Simulation summary

Q: What does rev-vdW-DF2 give for CH3CH(CH2)OH adsorbed on the Cu (111) facet?
A: The nearest surface Cu distance from adsorbate C is 2.02 Å, the nearest surface Cu distance from adsorbate O is 2.13 Å, the max. C-C bond length (adsorbate) is 1.52 Å and the intra-adsorbate C–O bond length is 1.47 Å.